PBEsol+U gives spinel nickel germanate a ν of the strongest IR band of 638 cm-1, an integrated IR intensity (strongest peak) of 2043 km/mol, a sum of infrared (IR) band intensities of 4021 km/mol and a largest ωLO among the polar modes of 741 cm-1. r2SCAN predicts that calcium magnesium nitride (P-3m1, No. 164) has a ν of the strongest IR band of 478 cm-1, an integrated IR intensity (strongest peak) of 2465 km/mol, a sum of infrared (IR) band intensities of 4412 km/mol and a largest ωLO among the polar modes of 657 cm-1. r2SCAN gives MgZnSeS (P3m1, No. 156) a ν of the strongest IR band of 349 cm-1, an integrated IR intensity (strongest peak) of 479 km/mol, a sum of infrared (IR) band intensities of 1149 km/mol and a largest ωLO among the polar modes of 389 cm-1. r2SCAN+U and HSE06 predicts that MnCr2TeO8 (Cmmm, No. 65) has a ν of the strongest IR band of 505 cm-1, an integrated IR intensity (strongest peak) of 3525 km/mol, a sum of infrared (IR) band intensities of 11535 km/mol and a largest ωLO among the polar modes of 834 cm-1. r2SCAN gives BaGe(AsO4)2 (C2/m, No. 12) a ν of the strongest IR band of 762 cm-1, an integrated IR intensity (strongest peak) of 1637 km/mol, a sum of infrared (IR) band intensities of 7300 km/mol and a largest ωLO among the polar modes of 965 cm-1. r2SCAN+rVV10 and r2SCAN gives KSb (P21/c, No. 14) a ν of the strongest IR band of 120 cm-1, an integrated IR intensity (strongest peak) of 26.7 km/mol, a sum of infrared (IR) band intensities of 127 km/mol and a largest ωLO among the polar modes of 162 cm-1. r2SCAN predicts that SrBiO3 (R3, No. 146) has a ν of the strongest IR band of 248 cm-1, an integrated IR intensity (strongest peak) of 809 km/mol, a sum of infrared (IR) band intensities of 3814 km/mol and a largest ωLO among the polar modes of 578 cm-1. r2SCAN+U and HSE06 gives CoSn(SO4)2 (P-1, No. 2) a ν of the strongest IR band of 1006 cm-1, an integrated IR intensity (strongest peak) of 2865 km/mol, a sum of infrared (IR) band intensities of 9517 km/mol and a largest ωLO among the polar modes of 1255 cm-1. r2SCAN gives terbium oxytelluride (I4/mmm, No. 139) a ν of the strongest IR band of 368 cm-1, an integrated IR intensity (strongest peak) of 2571 km/mol, a sum of infrared (IR) band intensities of 4002 km/mol and a largest ωLO among the polar modes of 556 cm-1. r2SCAN+U and HSE06 gives K2Mn(SeO4)2·2H2O (P-1, No. 2) a ν of the strongest IR band of 3554 cm-1, an integrated IR intensity (strongest peak) of 2209 km/mol, a sum of infrared (IR) band intensities of 10702 km/mol and a largest ωLO among the polar modes of 3579 cm-1. r2SCAN+U and HSE06 predicts that iron(II) selenate (Cmcm, No. 63) has a ν of the strongest IR band of 772 cm-1, an integrated IR intensity (strongest peak) of 669 km/mol, a sum of infrared (IR) band intensities of 2859 km/mol and a largest ωLO among the polar modes of 943 cm-1. r2SCAN+rVV10 and r2SCAN gives BaP (P-62m, No. 189) a ν of the strongest IR band of 184 cm-1, an integrated IR intensity (strongest peak) of 273 km/mol, a sum of infrared (IR) band intensities of 633 km/mol and a largest ωLO among the polar modes of 243 cm-1. r2SCAN+U and HSE06 predicts that Bi2NiAlO6 (R3, No. 146) has a ν of the strongest IR band of 293 cm-1, an integrated IR intensity (strongest peak) of 1203 km/mol, a sum of infrared (IR) band intensities of 9009 km/mol and a largest ωLO among the polar modes of 650 cm-1. r2SCAN gives CaMgSi2P4 (I-4, No. 82) a ν of the strongest IR band of 509 cm-1, an integrated IR intensity (strongest peak) of 1279 km/mol, a sum of infrared (IR) band intensities of 4609 km/mol and a largest ωLO among the polar modes of 541 cm-1. r2SCAN+rVV10 and r2SCAN predicts that BaAg2SnSe3S (P1, No. 1) has a ν of the strongest IR band of 229 cm-1, an integrated IR intensity (strongest peak) of 298 km/mol, a sum of infrared (IR) band intensities of 1336 km/mol and a largest ωLO among the polar modes of 352 cm-1. r2SCAN+rVV10 and r2SCAN predicts that SiOF2 (Pbcm, No. 57) has a ν of the strongest IR band of 1144 cm-1, an integrated IR intensity (strongest peak) of 714 km/mol, a sum of infrared (IR) band intensities of 1835 km/mol and a largest ωLO among the polar modes of 1290 cm-1.